We ran rev-vdW-DF2 on N absorbed interstitially just under the (111) surface of Al (2.0 N atoms/nm², most stable site 2.15 to 4.3 Å deep) and found that its greatest distance moved by a host atom is 0.18 angstrom and its deformation energy E_def of the host lattice is 0.30 eV.
We ran ωB97M-V//ωB97X-D3(BJ) on gaseous Mo(Me-amd) (name: (N,N'-dimethylacetamidinato)molybdenum) (remark: not checked against measurements; a ground state's spin is unsure) and found that its AEA is 0.44 eV and its VDE of the anion is 0.58 eV.
We ran CCSD(T)//ωB97X-D3(BJ) on the electron-induced cleavage of a free PCl2(NCO) molecule into neutral PCl2, the NCO⁺ fragment ion and 2 outgoing electrons (remark: not checked against measurements) and found that its Eth (thermochemical, 0 K) is 15.25 eV.
When the O + Sr system (two neutral atoms in free space) (lowest electronic state found) is calculated with scalar-relativistic r2SCAN, the energy separation of the two lowest-lying electronic configurations found at an internuclear distance of 0.2 Å is 0.14 eV, the energy separation of the two lowest-lying electronic configurations found at an internuclear distance of 0.25 Å is 0.78 eV, the energy separation of the two lowest-lying electronic configurations found at an internuclear distance of 0.35 Å is 0.40 eV, the energy separation of the two lowest-lying electronic configurations found at an internuclear distance of 0.4 Å is 0.04 eV, the energy separation of the two lowest-lying electronic configurations found at an internuclear distance of 0.45 Å is 0.02 eV and the energy separation of the two lowest-lying electronic configurations found at an internuclear distance of 0.5 Å is 0.04 eV.